Formula; Symmetry; Method; Result
IrAg2BaBr8; P-1; r²SCAN+rVV10; "number of 4d electrons per silver atom in filled states 9.8; E_F-referenced center of mass of the occupied Ag 4d partial DOS -2.71 eV; number of 5p electrons per barium atom in filled states 6.0; E_F-referenced center of mass of the occupied Ba 5p partial DOS -12.28 eV; number of 5d electrons per iridium atom in filled states 7.5; E_F-referenced center of mass of the occupied Ir 5d partial DOS -2.54 eV"
Sn4Ag3PdLa2; P-4m2; r2SCAN meta-GGA; "number of 4d electrons per silver atom in filled states 9.7; E_F-referenced center of mass of the occupied Ag 4d partial DOS -5.45 eV; number of 5s electrons per tin atom in filled states 1.5; E_F-referenced center of mass of the occupied Sn 5s partial DOS -7.53 eV; number of 5p electrons per tin atom in filled states 2.9; E_F-referenced center of mass of the occupied Sn 5p partial DOS -2.77 eV"